{"compound": "Ra2ZrS4", "space_group": "Pnma", "method": "r2SCAN", "net moment [μB/atom]": 0.00}
{"compound": "Pb2IBrF2", "space_group": "P4mm", "method": "optB86b-vdW", "net moment [μB/atom]": 0.00}
{"compound": "Ba2TaS4", "space_group": "I4/mmm", "method": "r2SCAN+rVV10", "net moment [μB/atom]": 0.00}
{"compound": "Zr2TaOs5B2", "space_group": "P4/mbm", "method": "r2SCAN", "net moment [μB/atom]": 0.00}
{"compound": "kotoite-type Ni3(BO3)2", "method": "r2SCAN", "net moment [μB/atom]": 0.00}
{"compound": "Tl2ThTe3", "space_group": "C2/m", "method": "r2SCAN+rVV10", "net moment [μB/atom]": 0.00}
{"compound": "HfTi3N", "space_group": "Pmn2_1", "method": "r2SCAN", "net moment [μB/atom]": 0.00}
{"compound": "Cu2MgSiTe2S2", "space_group": "C2", "method": "r2SCAN", "net moment [μB/atom]": 0.00}
{"compound": "Ba4Au7GaF32", "space_group": "P1", "method": "r2SCAN", "net moment [μB/atom]": 0.00}
{"compound": "Ca23PdHf4O32", "space_group": "Cmmm", "method": "r2SCAN", "net moment [μB/atom]": 0.00}
{"compound": "Ag2ZnSnTe4", "space_group": "I-4", "method": "HSE06+D3", "net moment [μB/atom]": 0.00}
{"compound": "trirutile-type Bi2MgO6", "method": "r2SCANh", "net moment [μB/atom]": 0.00}
{"compound": "AlB31N32", "space_group": "Imm2", "method": "HSE06+D3", "net moment [μB/atom]": 0.00}
{"compound": "Sr15Ge16RuO48", "space_group": "I4mm", "method": "r2SCAN", "remark": "the magnetic order is undecided", "net moment [μB/atom]": 0.05}
{"compound": "YPd5Sb", "space_group": "P4/mmm", "method": "r2SCAN", "net moment [μB/atom]": 0.00}
{"compound": "SrCu", "space_group": "P6_3/mmc", "method": "vdW-DF-cx", "net moment [μB/atom]": 0.00}
{"compound": "BaSnS3", "space_group": "Pnma", "method": "r2SCAN+rVV10", "net moment [μB/atom]": 0.00}
{"compound": "Na2MgSiO4", "space_group": "Pc", "method": "r2SCAN", "net moment [μB/atom]": 0.00}
{"compound": "Pb31RuSe32", "space_group": "Fmm2", "method": "r2SCAN+rVV10", "net moment [μB/atom]": 0.00}
{"compound": "SbAsO4", "space_group": "P2_1/m", "method": "r2SCAN+rVV10", "net moment [μB/atom]": 0.00}
{"compound": "Cd3Pd(H2PO3)8·4H2O", "space_group": "P1", "method": "r2SCAN+rVV10", "remark": "the magnetic order is undecided", "net moment [μB/atom]": 0.03}
{"compound": "LiBa2Zn16", "space_group": "R3m", "method": "r2SCAN+rVV10", "net moment [μB/atom]": 0.00}
{"compound": "La2Mg2Sb3", "space_group": "R-3m", "method": "r2SCAN+rVV10", "net moment [μB/atom]": 0.00}
{"compound": "Ba7Ca(O2)8", "space_group": "Cm", "method": "PBE0", "net moment [μB/atom]": 0.00}